Computed values

Compound	System	Method	Remark	Core-level Zn 2p binding-energy shift (relative to its element's mean in the defect-free film) [eV]
InGaZnO₄ in the amorphous state	Zn atom (neighbours O at 1.93, 1.94, 2.04 and 2.08 Å; nearest metal Zn at 2.90 Å; 2.61 Å from the defect) at interstitial H (charge +1; as a hydroxyl; nearest metals Zn at 2.3 Å, Ga at 2.5 Å, Zn at 2.6 Å, Ga at 2.7 Å and Zn at 3.4 Å)	r²SCAN ΔSCF	not checked against measurements; a learned potential made the glass; without the cell's charged background, about 0.2 eV higher per unit of positive charge	0.41